Computed values

Compound; Space group; Functional; B0 [GPa]; experiment
KYMnO4; Pbcm; r²SCAN; 103; -
cation-ordered orthorhombic zinc titanium nitride; -; r2SCAN+rVV10; 174; -
Sn2HgCaAs2; P-3m1, trigonal; r2SCAN+rVV10; 38; -
Fe3LaSi2; P63/mmc, hexagonal; r²SCAN; 114; -
cupric molybdate-III; -; r²SCAN; 105; bulk modulus = 62 GPa (α, third-order Birch-Murnaghan fit, B' = 5.1, high-pressure powder XRD)
cubic CsSnCl3; Pm-3m; r2SCAN+rVV10; 27; -
Ti8N7; P-1, triclinic; r²SCAN; 262; -
Hf4Al2CuCsN8; P-3m1, trigonal; r²SCAN; 171; -
HfTiRu2; P4/mmm; r²SCAN; 216; -
SnHgCs2S4; C2/m, monoclinic; r2SCAN+rVV10; 14; -